Computed values

Task: estimate the LDA result for polar orthorhombic (Pca21) ZrO2 with La on 12.5% of the cation sites and Ta on 12.5% of the cation sites (stress-free, one quasi-random Zr24La4Ta4O64 cell, single domain, axis 1 the long one and 3 along the polarization as counted from fluorite) (remark: not checked against measurements; uncertain, as one strain is very soft).
Answer: piezoelectric constant d31 -4.3 pm/V, piezoelectric constant d32 -2.2 pm/V, piezoelectric constant d15 -1.9 pm/V and piezoelectric constant d24 17.3 pm/V

Q: What does r²SCAN give for S on O's site next to a vacancy of Si in alpha-quartz SiO2 (P3221) (charge 0) (remark: such values missed their lab check)?
A: The initial-state Si 2p binding-energy shift from the perfect crystal (one atom 3.1 Å from the defect's centre) is 0.42 eV, the initial-state Si 2p binding-energy shift from the perfect crystal (one atom 3.3 Å from the defect's centre) is 0.63 eV, the initial-state O 1s binding-energy shift from the perfect crystal (one atom 3.3 Å from the defect's centre) is -0.45 eV, the initial-state Si 2p binding-energy shift from the perfect crystal (one atom 3.4 Å from the defect's centre) is -0.12 eV, the initial-state O 1s binding-energy shift from the perfect crystal (one atom 3.5 Å from the defect's centre, the lower in value of 2 sorts there) is 0.18 eV and the initial-state O 1s binding-energy shift from the perfect crystal (one atom 3.5 Å from the defect's centre, the higher in value of 2 sorts there) is 0.32 eV.

Task: estimate the PBEsol result for wurtzite Al0.67Sc0.33N with Ga on 33.3% of the cation sites (stress-free, one quasi-random Sc16Al16Ga16N48 cell, uniform polarization reversal through the layered hexagonal structure) (remark: not checked against measurements).
Answer: switching barrier 121.6 meV per formula unit and energy of the reversed state relative to the start, with the dopants left in place 0.5 meV per formula unit

Task: estimate the RPBE-D3//r2SCAN+rVV10 result for SiMe3Cl adsorbed on AlN(0001), with NH2 on three in four of the top Al atoms and NH3 on the rest (coverage 1.00 per nm², intact) (remark: not checked against measurements; the slab has an unscreened polarization field).
Answer: adsorption energy (negative if bound) -0.42 eV

Task: estimate the transition-state theory on rev-vdW-DF2//r2SCAN+rVV10 result for H2 adsorbed on a full inhibitor layer of butanal (bound by butanal → C4H7O* + ½ H2; 3.8 per nm²) on bare Ru(0001) (1.57 nm² cell, gas at 10 Pa) (remark: r2SCAN+rVV10 missed its lab check on layers' densities and losses; includes a rearrangement of the surface; the adsorbed molecule has a nearly broken bond).
Answer: log10 of the equilibrium fractional coverage by the intact molecule, ignoring reactions (250 °C) -9.0

Task: estimate the B2GP-PLYP-D3(BJ)//ωB97X-D3(BJ) result for the gas-phase dissociative ionization e⁻ + AlH3(AsH3) → AlH3⁺ + AsH3 + 2 e⁻ (remark: not checked against measurements).
Answer: thermochemical threshold energy at 0 K 10.79 eV

Q: What does PBE0-D3(BJ)//ωB97X-D3(BJ) give for the gas-phase ion-pair formation e⁻ + 4-FC6H4NH2 → C6H6N⁺ (SMILES Nc1cc[c]cc1) + F⁻ + e⁻ (parent molecule: 4-fluoroaniline) (remark: not checked against measurements)?
A: The thermochemical threshold energy at 0 K is 9.64 eV.

Q: What does BEEF-vdW on rev-vdW-DF2 geometries give for an ordered monolayer of the carboxylic acid C19H38O2 (R-COOH → RCOO* + ½ H2, R = octadecyl) on pristine (110) facet of Mo (4.09 molecules per nm², 2 per cell) (remark: this kind of calculation missed its lab check; such changes were mostly too negative; a carboxylate has bent over, and binds through its carbon too)?
A: The change in work function on coating is -0.72 eV.

Q: What does rev-vdW-DF2 give for one Ir atom filling a single Sc vacancy 4.9 Å beneath the Al/Sc-terminated (111) facet of Al₃Sc?
A: The height of Ir above the clean surface's top atoms is -4.49 Å, the displacement of Ir from the lattice site is 0.71 Å, the distance from Ir to the nearest Al is 2.51 Å, the Bader charge of Ir is -3.21 e and the largest displacement of a host atom is 0.19 Å.

Task: estimate the rev-vdW-DF2 result for the reaction CH3CHCH2* → CH2CHCH2* + H* on Cu(111) (remark: this method missed its lab check).
Answer: activation barrier from the adsorbed reactant 1.01 eV and energy of the transition state relative to the gas-phase reactant 0.58 eV

Task: estimate the DD-PBE0 on HSE06 geometries result for Sn on Ga's site next to interstitial O in InGaZnO4 (P2/m) (Ga and Zn ordered in rows, charge 0, spin 1/2, about C1 symmetry, nucleus: Zn with 5 O at 1.94 to 2.14 Å, 2.14 Å from the atom with the most spin, mean of 2 alike) (remark: this charge is never the stable one; the sign means little, as η is near 1).
Answer: quadrupole coupling eQVzz/h of ⁶⁷Zn -18.1 MHz

Task: estimate the HSE06 on r2SCAN geometries result for an In atom (bonded to 5 O; 2.95 Å from the defect) at interstitial H (charge -1; as H on metal; nearest metals Ga at 1.6 Å, In at 1.9 Å, Ga at 2.7 Å, In at 2.9 Å and Ga at 3.0 Å) in amorphous indium gallium oxide with an atomic In:Ga ratio of 1:1 (remark: such values missed their lab check, which had only other elements; a learned potential made the glass; usually not the lowest form at this charge).
Answer: quadrupole coupling C_Q of ¹¹⁵In -184 MHz

Q: What does rev-vdW-DF2 give for the reaction CNH2* → NH2* + C* on Ni/Si-terminated NiSi(010) (axes b < a < c) (remark: this method missed its lab check)?
A: The activation barrier from the adsorbed reactant is 0.94 eV.

Task: estimate the r2SCAN on HSE06 geometries result for a La-on-Al substitution in corundum (aluminum oxide) (charge +2, spin 1, about C1 symmetry, nucleus: O with 4 Al at 1.86 to 1.99 Å, 2.57 Å from the atom with the most spin) (remark: in a test radical the isotropic part was over 25% off the all-electron value).
Answer: isotropic ¹⁷O hyperfine coupling a -3.35 MHz and axial ¹⁷O hyperfine coupling b (A∥ = a + 2b) -4.02 MHz

Q: What does r²SCAN give for rock salt Al0.67Sc0.33N with Be on 18.8% of the cation sites and compensating vacancies on 6.25% of the N sites (stress-free, one quasi-random Al23Sc16Be9N45 cell) (remark: not checked against measurements)?
A: The lattice constant a is 4.234 Å.

Q: What does binary-encounter-Bethe (BEB) theory on Hartree-Fock orbitals with an ωB97M-V threshold give for gaseous WSCl3 (name: trichlorosulfidotungsten) (remark: not checked against measurements; Hartree-Fock's electronic state may differ from DFT's)?
A: The peak total electron-impact ionization cross section is 16.2 Å² and the electron energy at the peak of the ionization cross section is 71 eV.

Q: What does r²SCAN give for an Al interstitial in 3C-silicon carbide (charge +3)?
A: The distance from Al to C (the 4 nearest C) is 1.89 Å, the stretching force constant between Al and C (the 4 nearest C) is 12.5 eV/Å², the distance from Al to Si (the 6 nearest Si) is 2.38 Å and the stretching force constant between Al and Si (the 6 nearest Si) is 9.3 eV/Å².

Q: What does r2SCAN+rVV10 give for SiMe3(NHSiMe3) adsorbed on a free monolayer of h-BN (coverage 0.74 per nm², intact) (remark: not checked against measurements)?
A: The adsorption energy (negative if bound) is -0.50 eV.

Task: estimate the r2SCAN-D4//ωB97X-D3(BJ) result for gaseous CuF(OH) (name: fluoro(hydroxo)copper) (remark: not checked against measurements).
Answer: vertical ionization energy 11.05 eV

Q: What does r2SCAN+rVV10 give for MgCp2 adsorbed on a free sheet of graphene (coverage 0.77 per nm², intact)?
A: The deformation energy of the surface is 0.00 eV, the deformation energy of the adsorbate is 0.00 eV, the interaction energy of the deformed adsorbate and surface is -0.46 eV and the nonlocal dispersion term of the adsorption energy is -0.34 eV.

Task: estimate the scalar-relativistic r2SCAN result for an isolated pair of neutral Al and W atoms (lowest electronic state found, spin-unrestricted).
Answer: expectation value of S² (2 Å apart) 8.86, expectation value of S² (2.2 Å apart) 8.99 and expectation value of S² (2.4 Å apart) 8.78

Q: What does r²SCAN give for interstitial C at the coincidence interface of B20 CoSi(001) with Ru(0001) (most stable site, one solute atom per 0.96 nm², matched at 5:15 surface cells, rotated by 11.6°, Ru strained by 2.5% and -1.4%) (remark: an idealized interface, with no sites tried inside the Ru; the host has moments that may be an artifact; the interface was relaxed in a higher electronic state)?
A: The shortest C-Ru distance from the solute is 1.97 Å, the shortest C-Si distance from the solute is 1.99 Å, the shortest C-Co distance from the solute is 1.99 Å, the Bader charge of the C solute is -1.27 e, the Hirshfeld magnetic moment of the C solute is 0.00 μB and the Voronoi volume of the C solute is 8.4 Å³.

Q: What does r2SCAN on r2SCAN+rVV10 geometries give for a Br atom (bonded to Si of the surface) of reacted HfBr4 (split into Br3ClHf (with Cl from the slab, with no bond to the surface) and Br (on Si)) on Si(100)-(2×1) with two Cl atoms per dimer, one at each end (coverage 0.85 per nm²) (remark: other products may be lower)?
A: The Bader charge of Br (ground state) is -0.64 e, the Bader charge of Br (with the core hole, counting its charge) is 0.03 e and the adsorbate's gain of Bader electrons with the core hole (which overstates the charge transfer) is 0.26.

Task: estimate the transition-state theory on r2SCAN+rVV10 result for (benzene)(1,3-cyclohexadiene)ruthenium adsorbed on a full inhibitor layer of butanethiol (bound by BuSH → C4H9S* + ½ H2; 5.6 per nm²), less one molecule per cell, on bare TiN(100) (1.78 nm² cell, gas at 10 Pa) (remark: not checked against measurements; the reference layer relaxed to a lower form; with estimated vibrations).
Answer: log10 of the equilibrium fractional coverage by the intact molecule, ignoring reactions (250 °C) -8.9